| formula | space group | functional | net moment [μB per atom] |
|---|---|---|---|
| Al₂Mn₇O₆ | C2/m | r²SCAN+rVV10 | 1.83 |